Computed values

We ran DFT-r2SCAN on Sm(OH)<sub>2</sub>Cl (Pnma) and found that its mean on site force constant (Sm) is 214 N/m, its mean on site force constant (O) is 374 N/m, its mean on site force constant (H) is 276 N/m and its mean on site force constant (Cl) is 56 N/m.

We ran r2SCAN+SOC on electrons in alpha-cristobalite GeO2 (P41212) and found that its Seebeck coefficient at 600 K (doping 1e+18 per cm³) is -481 μV/K, its Seebeck coefficient at 600 K (doping 1e+19 per cm³) is -286 μV/K and its Seebeck coefficient at 600 K (doping 1e+20 per cm³) is -115 μV/K.

When GaOF (P4<sub>1</sub>2<sub>1</sub>2) is calculated with DFT-r2SCAN, the electronic permittivity is 2.92, the ionic permittivity is 4.75, the refractive index is 1.71, the birefringence is 0.066, the reflectance below the gap is 0.068 and the electronic polarisability is 3.11 Å³ per formula unit.

We ran r2SCAN+rVV10 and r2SCAN on CuHgSCl (Pmma) and found that its strongest infrared line is 240 cm-1, its strongest infrared line's intensity is 71.9 km/mol, its total infrared intensity is 437 km/mol and its highest polar longitudinal frequency is 361 cm-1.